Calculated properties

Compound  Space group  System  Theory  Result
hexagonal Fe2SbTe  P-6m2  -1.6% uniaxial deformation along [0001]  PET-OMat-S (machine-learned potential)  volume 17.9 Å³ per atom
Sn4S3Se  Imm2  -  rev-vdW-DF2  longest distance from S to its first shell of neighbours 2.942 Å